Calculated properties

r²SCAN predicts that Mn$_2$NbAl [Fm$\bar{3}$m, no. 225] has a volume of 15 Å³/atom.